1. Sn$_2$BaTe$_3$(0 1 0) surface (P$\bar{1}$), 14.0 Å thick film: SG4 electron affinity 4.3 eV
2. scheelite-type ScVO4 (I41/a), (101) surface, 8.8 Å film: r²SCAN electron affinity 3.7 eV
3. CdCu$_2$GeSSe$_3$(0 1 0) surface (Cm), 4.0 Å thick film: AM05 electron affinity 3.7 eV
4. Al$_2$GaAs$_3$(11$\bar{2}$0) surface (P3m1), 8.0 Å thick film: PBEsol+D3(BJ) electron affinity 4.2 eV
5. Ga$_2$AsBi(1 1 0) surface (I$\bar{4}$2d), 6.4 Å thick film: HSE06 electron affinity 4.3 eV
6. W$_2$HfO$_8$ (P$\bar{3}$m1), 2D form, 1L nanosheet: HSE06+D3 electron affinity 4.8 eV
7. MoCu$_2$Se$_4$ (P$\bar{4}$2m), 2D form, 2 layers thick: LDA electron affinity 4.6 eV
8. BiInTe3 (P21/m), sheet, 2 layers: LDA electron affinity 4.9 eV
9. BiAuO$_2$(1 1 0) surface (P2$_1$/m), 9.2 Å thick film: r²SCAN electron affinity 4.2 eV
10. CrSeBr, S incorporated on the Se sublattice in a sheet, 1 in every 12 substituted: PBEsol electron affinity 5.4 eV
11. HfCu$_2$S$_2$Se(0 0 1) surface (C2/m), 13.3 Å thick film: HSE06 electron affinity 3.5 eV
12. SnBi$_2$FeO$_6$(0 1 0) surface (P2$_1$/c), 6.0 Å thick film: r²SCAN electron affinity 3.4 eV